DFT results

- C18H17N3OS (No. 2): r²SCAN+rVV10 shifted to the HSE06 gap refractive index at long wavelengths 1.87, electronic permittivity 3.49, refractive index at 589 nm 1.94, birefringence at long wavelengths 0.541, birefringence at 589 nm 0.651, Abbe number 14
- CuInSb2S5 (No. 36): r²SCAN distance to the next valence band 0.12 eV